| crystal | symmetry | method | Cu–Ge nearest-neighbor distance [Å] | Cu–Zn nearest-neighbor distance [Å] | Sr–Ge nearest-neighbor distance [Å] |
|---|---|---|---|---|---|
| Sr₂Cu₄ZnGe₃ | P-4m2, no. 115 | r²SCAN | 2.48 | 2.49 | 3.24 |